Computed values

With transition-state theory on r²SCAN+rVV10, we obtain for butylamine adsorbed on a-Al$_{2}$O$_{3}$ with an OH site density of 7.2 sites/nm² (1.11 nm² cell) (remark: not checked against measurements; one patch of a glass that a learned potential made; the slab has a lower form) an Arrhenius activation energy for molecular desorption (250 °C) of 1.53 eV, a log10(ν$_{des}$ / s⁻¹) for desorption of the intact molecule at 250 °C of 18.3, a log10 k$_{des}$ (k$_{des}$ in s⁻¹) for desorption of the intact molecule at 150 °C of 0.0, a log10 k$_{des}$ (k$_{des}$ in s⁻¹) for desorption of the intact molecule at 250 °C of 3.5, a log10 k$_{des}$ (k$_{des}$ in s⁻¹) for desorption of the intact molecule at 350 °C of 5.9 and a log10 k$_{des}$ (k$_{des}$ in s⁻¹) for desorption of the intact molecule at 450 °C of 7.6. Calculations on HfCl4 adsorbed on a full inhibitor layer of pyrrole (bound by pyrrole + OH* → C4H4N* + H2O; 3.3 per nm²), less one molecule per cell, on a-HfO$_{2}$ with an OH site density of 6.7 sites/nm² (1.19 nm² cell) with transition-state theory on rev-vdW-DF2//r²SCAN+rVV10 (remark: not checked against measurements; one patch of a glass that a learned potential made; with estimated vibrations) yield an Arrhenius activation energy for molecular desorption (250 °C) of 1.83 eV, a log10 k$_{des}$ (k$_{des}$ in s⁻¹) for desorption of the intact molecule at 150 °C of -4.4, a log10 k$_{des}$ (k$_{des}$ in s⁻¹) for desorption of the intact molecule at 250 °C of -0.2 and a log10 k$_{des}$ (k$_{des}$ in s⁻¹) for desorption of the intact molecule at 350 °C of 2.6. With transition-state theory on r²SCAN+rVV10, we obtain for tricarbonyl(1,3-cyclohexadiene)ruthenium adsorbed on a full inhibitor layer of bis(dimethylamino)dimethylsilane (bound by SiMe2(NMe2)2 + H* → SiC4H12N* + C2H7N; 2.1 per nm²), less one molecule per cell, on a-SiO$_{2}$ with an OH site density of 4.1 sites/nm² (1.45 nm² cell) (remark: not checked against measurements; one patch of a glass that a learned potential made; the reference layer relaxed to a lower form; the slab has a lower form; with estimated vibrations) an Arrhenius activation energy for molecular desorption (250 °C) of 0.60 eV, a log10(ν$_{des}$ / s⁻¹) for desorption of the intact molecule at 250 °C of 18.1, a log10 k$_{des}$ (k$_{des}$ in s⁻¹) for desorption of the intact molecule at 150 °C of 10.9 and a log10 k$_{des}$ (k$_{des}$ in s⁻¹) for desorption of the intact molecule at 250 °C of 12.3. With transition-state theory on optB88-vdW//r²SCAN+rVV10, we obtain for H2 adsorbed on a full inhibitor layer of benzotriazole (bound by benzotriazole + NH2* → C6H4N3* + NH3; 3.4 per nm²) on amorphous Si3N4 with 4.3 NH2 and 4.3 NH per nm² (1.16 nm² cell) (remark: r2SCAN+rVV10 missed its lab check on layers' densities and losses; one patch of a glass that a learned potential made; the slab has a lower form) an Arrhenius activation energy for molecular desorption (250 °C) of 0.10 eV, a log10 k$_{des}$ (k$_{des}$ in s⁻¹) for desorption of the intact molecule at 150 °C of 11.7, a log10 k$_{des}$ (k$_{des}$ in s⁻¹) for desorption of the intact molecule at 250 °C of 12.0, a log10 k$_{des}$ (k$_{des}$ in s⁻¹) for desorption of the intact molecule at 350 °C of 12.1 and a log10 k$_{des}$ (k$_{des}$ in s⁻¹) for desorption of the intact molecule at 450 °C of 12.2. Calculations on RuO4 adsorbed on a full inhibitor layer of hexafluoroacetylacetone (enol) (bound by Hhfac → C5HO2F6* + ½ H2; 2.5 per nm²), less one molecule per cell, on Ru (0001), bare (1.57 nm² cell) with transition-state theory on rev-vdW-DF2//r²SCAN+rVV10 (remark: not checked against measurements; with estimated vibrations) yield an Arrhenius activation energy for molecular desorption (250 °C) of 3.98 eV, a log10 k$_{des}$ (k$_{des}$ in s⁻¹) for desorption of the intact molecule at 150 °C of -29.7, a log10 k$_{des}$ (k$_{des}$ in s⁻¹) for desorption of the intact molecule at 250 °C of -20.6 and a log10 k$_{des}$ (k$_{des}$ in s⁻¹) for desorption of the intact molecule at 350 °C of -14.5. With transition-state theory on r²SCAN+rVV10, we obtain for HfCl4 adsorbed on a full inhibitor layer of iodoethane (bound by EtI → C2H5* + I*; 2.7 per nm²), less one molecule per cell, on Cu (111), bare (1.48 nm² cell) (remark: not checked against measurements; with estimated vibrations) an Arrhenius activation energy for molecular desorption (250 °C) of 1.31 eV, a log10(ν$_{des}$ / s⁻¹) for desorption of the intact molecule at 250 °C of 16.8, a log10 k$_{des}$ (k$_{des}$ in s⁻¹) for desorption of the intact molecule at 150 °C of 1.2, a log10 k$_{des}$ (k$_{des}$ in s⁻¹) for desorption of the intact molecule at 250 °C of 4.2 and a log10 k$_{des}$ (k$_{des}$ in s⁻¹) for desorption of the intact molecule at 350 °C of 6.3. Calculations on MoO2Cl2 adsorbed on a full inhibitor layer of 1,3-dimethylimidazol-2-ylidene (bound by IMe → C5H7N2* + ½ H2; 2.6 per nm²), less one molecule per cell, on Mo (110), bare (1.54 nm² cell) with transition-state theory on r²SCAN+rVV10 (remark: not checked against measurements; its electronic state is in doubt; with estimated vibrations) yield an Arrhenius activation energy for molecular desorption (400 °C) of 5.19 eV, a log10(ν$_{des}$ / s⁻¹) for desorption of the intact molecule at 400 °C of 18.2, a log10 k$_{des}$ (k$_{des}$ in s⁻¹) for desorption of the intact molecule at 250 °C of -31.9, a log10 k$_{des}$ (k$_{des}$ in s⁻¹) for desorption of the intact molecule at 400 °C of -20.7 and a log10 k$_{des}$ (k$_{des}$ in s⁻¹) for desorption of the intact molecule at 550 °C of -13.6. Calculations on tris(dimethylamino)silane adsorbed on a full inhibitor layer of aniline (bound by aniline → C6H6N* + ½ H2; 2.0 per nm²), less one molecule per cell, on W (110), bare (1.48 nm² cell) with transition-state theory on r²SCAN+rVV10 (remark: not checked against measurements; with estimated vibrations) yield an Arrhenius activation energy for molecular desorption (250 °C) of 1.73 eV, a log10(ν$_{des}$ / s⁻¹) for desorption of the intact molecule at 250 °C of 21.1, a log10 k$_{des}$ (k$_{des}$ in s⁻¹) for desorption of the intact molecule at 150 °C of 0.5, a log10 k$_{des}$ (k$_{des}$ in s⁻¹) for desorption of the intact molecule at 250 °C of 4.5 and a log10 k$_{des}$ (k$_{des}$ in s⁻¹) for desorption of the intact molecule at 350 °C of 7.1. Calculations on tetrakis(dimethylamido)hafnium adsorbed on a full inhibitor layer of butylphosphonic acid (bound by BuPO3H2 + H* → PC4H10O3* + H2; 5.1 per nm²) on silicon (100) surface, 2×1 dimer reconstruction, with one hydrogen atom on each dimer atom (1.18 nm² cell) with transition-state theory on r²SCAN+rVV10 (remark: not checked against measurements; with estimated vibrations) yield an Arrhenius activation energy for molecular desorption (250 °C) of 0.74 eV, a log10(ν$_{des}$ / s⁻¹) for desorption of the intact molecule at 250 °C of 19.1, a log10 k$_{des}$ (k$_{des}$ in s⁻¹) for desorption of the intact molecule at 150 °C of 10.3 and a log10 k$_{des}$ (k$_{des}$ in s⁻¹) for desorption of the intact molecule at 250 °C of 12.0. Calculations on bis(cyclopentadienyl)dimethylhafnium adsorbed on a-TiO$_{2}$ with an OH site density of 4.1 sites/nm² (1.46 nm² cell) with transition-state theory on optB88-vdW//r²SCAN+rVV10 (remark: not checked against measurements; one patch of a glass that a learned potential made) yield an Arrhenius activation energy for molecular desorption (250 °C) of 1.13 eV, a log10 k$_{des}$ (k$_{des}$ in s⁻¹) for desorption of the intact molecule at 150 °C of 4.6, a log10 k$_{des}$ (k$_{des}$ in s⁻¹) for desorption of the intact molecule at 250 °C of 7.2, a log10 k$_{des}$ (k$_{des}$ in s⁻¹) for desorption of the intact molecule at 350 °C of 8.9 and a log10 k$_{des}$ (k$_{des}$ in s⁻¹) for desorption of the intact molecule at 450 °C of 10.1. With transition-state theory on r²SCAN+rVV10, we obtain for butanethiol adsorbed on a-Ta$_{2}$O$_{5}$ with an OH site density of 4.7 sites/nm² (1.27 nm² cell) (remark: not checked against measurements; one patch of a glass that a learned potential made; the slab has a lower form) an Arrhenius activation energy for molecular desorption (250 °C) of 1.14 eV, a log10(ν$_{des}$ / s⁻¹) for desorption of the intact molecule at 250 °C of 18.2, a log10 k$_{des}$ (k$_{des}$ in s⁻¹) for desorption of the intact molecule at 150 °C of 4.6, a log10 k$_{des}$ (k$_{des}$ in s⁻¹) for desorption of the intact molecule at 250 °C of 7.2, a log10 k$_{des}$ (k$_{des}$ in s⁻¹) for desorption of the intact molecule at 350 °C of 9.0 and a log10 k$_{des}$ (k$_{des}$ in s⁻¹) for desorption of the intact molecule at 450 °C of 10.2. Calculations on trimethylaluminium adsorbed on Co (0001), bare (0.84 nm² cell) with transition-state theory on r²SCAN+rVV10 (remark: a lower, reacted state exists; the adsorbed molecule has a nearly broken bond) yield an Arrhenius activation energy for molecular desorption (250 °C) of 1.51 eV, a log10(ν$_{des}$ / s⁻¹) for desorption of the intact molecule at 250 °C of 17.9, a log10 k$_{des}$ (k$_{des}$ in s⁻¹) for desorption of the intact molecule at 150 °C of -0.1, a log10 k$_{des}$ (k$_{des}$ in s⁻¹) for desorption of the intact molecule at 250 °C of 3.3, a log10 k$_{des}$ (k$_{des}$ in s⁻¹) for desorption of the intact molecule at 350 °C of 5.6 and a log10 k$_{des}$ (k$_{des}$ in s⁻¹) for desorption of the intact molecule at 450 °C of 7.3. With transition-state theory on rev-vdW-DF2//r²SCAN+rVV10, we obtain for RuO4 adsorbed on a full inhibitor layer of 1,3-dimethylimidazol-2-ylidene (bound by IMe → C5H7N2* + ½ H2; 3.4 per nm²), less one molecule per cell, on bare (100) face of TiN (1.78 nm² cell) (remark: not checked against measurements; its electronic state is in doubt; with estimated vibrations) an Arrhenius activation energy for molecular desorption (250 °C) of 6.15 eV, a log10 k$_{des}$ (k$_{des}$ in s⁻¹) for desorption of the intact molecule at 150 °C of -55.5, a log10 k$_{des}$ (k$_{des}$ in s⁻¹) for desorption of the intact molecule at 250 °C of -41.4 and a log10 k$_{des}$ (k$_{des}$ in s⁻¹) for desorption of the intact molecule at 350 °C of -31.9. Calculations on SiH3Cl adsorbed on bare Si0.5Ge0.5(100), with buckled dimers (p(2×2)) (1.22 nm² cell) with transition-state theory on optB88-vdW//r²SCAN+rVV10 (remark: not checked against measurements; one random arrangement of the alloy) yield an Arrhenius activation energy for molecular desorption (250 °C) of 0.38 eV, a log10 k$_{des}$ (k$_{des}$ in s⁻¹) for desorption of the intact molecule at 150 °C of 10.6, a log10 k$_{des}$ (k$_{des}$ in s⁻¹) for desorption of the intact molecule at 250 °C of 11.5, a log10 k$_{des}$ (k$_{des}$ in s⁻¹) for desorption of the intact molecule at 350 °C of 12.1 and a log10 k$_{des}$ (k$_{des}$ in s⁻¹) for desorption of the intact molecule at 450 °C of 12.5. Calculations on H2 adsorbed on AlN(0001), with NH2 on three in four of the top Al atoms and NH3 on the rest, carrying the product of Ru(tmm)(CO)3 → Ru(tmm)(CO)2* + CO (1.00 nm² cell) with transition-state theory on HSE06-D3(BJ)//r²SCAN+rVV10 (remark: not checked against measurements; the polar slab has an unscreened field; the precursor's own reaction is doubtful) yield an Arrhenius activation energy for molecular desorption (250 °C) of 0.00 eV, a log10 k$_{des}$ (k$_{des}$ in s⁻¹) for desorption of the intact molecule at 150 °C of 12.2, a log10 k$_{des}$ (k$_{des}$ in s⁻¹) for desorption of the intact molecule at 250 °C of 12.2, a log10 k$_{des}$ (k$_{des}$ in s⁻¹) for desorption of the intact molecule at 350 °C of 12.2 and a log10 k$_{des}$ (k$_{des}$ in s⁻¹) for desorption of the intact molecule at 450 °C of 12.2. Calculations on SiH4 adsorbed on amorphous Si$_{2}$N$_{2}$O (1.7 NH$_{2}$/nm², 3.4 OH/nm², 3.4 NH/nm²) (1.18 nm² cell) with transition-state theory on r²SCAN+rVV10 (remark: not checked against measurements; one patch of a glass that a learned potential made; the slab has a lower form) yield an Arrhenius activation energy for molecular desorption (250 °C) of 0.19 eV, a log10(ν$_{des}$ / s⁻¹) for desorption of the intact molecule at 250 °C of 14.3, a log10 k$_{des}$ (k$_{des}$ in s⁻¹) for desorption of the intact molecule at 150 °C of 12.1, a log10 k$_{des}$ (k$_{des}$ in s⁻¹) for desorption of the intact molecule at 250 °C of 12.5, a log10 k$_{des}$ (k$_{des}$ in s⁻¹) for desorption of the intact molecule at 350 °C of 12.8 and a log10 k$_{des}$ (k$_{des}$ in s⁻¹) for desorption of the intact molecule at 450 °C of 13.0. With transition-state theory on optB88-vdW//r²SCAN+rVV10, we obtain for WCl5 adsorbed on Cu$_{2}$O(100) surface bearing 5.6 bridging OH groups per nm², representing the native oxide of copper (1.43 nm² cell) (remark: not checked against measurements; a lower, reacted state exists; an electron probably moves on adsorption; includes a rearrangement of the surface) an Arrhenius activation energy for molecular desorption (250 °C) of 1.67 eV, a log10 k$_{des}$ (k$_{des}$ in s⁻¹) for desorption of the intact molecule at 150 °C of -2.3, a log10 k$_{des}$ (k$_{des}$ in s⁻¹) for desorption of the intact molecule at 250 °C of 1.5, a log10 k$_{des}$ (k$_{des}$ in s⁻¹) for desorption of the intact molecule at 350 °C of 4.1 and a log10 k$_{des}$ (k$_{des}$ in s⁻¹) for desorption of the intact molecule at 450 °C of 5.9. With transition-state theory on rev-vdW-DF2//r²SCAN+rVV10, we obtain for HfCl4 adsorbed on a full inhibitor layer of butylphosphonic acid (bound by BuPO3H2 + OH* → PC4H10O3* + H2O; 4.5 per nm²) on hydroxylated monoclinic ZrO2(-111), with 4.5 bridging OH per nm² (1.33 nm² cell) (remark: not checked against measurements; the reference layer relaxed to a lower form; with estimated vibrations) an Arrhenius activation energy for molecular desorption (250 °C) of 0.96 eV, a log10 k$_{des}$ (k$_{des}$ in s⁻¹) for desorption of the intact molecule at 150 °C of 5.9, a log10 k$_{des}$ (k$_{des}$ in s⁻¹) for desorption of the intact molecule at 250 °C of 8.1 and a log10 k$_{des}$ (k$_{des}$ in s⁻¹) for desorption of the intact molecule at 350 °C of 9.5.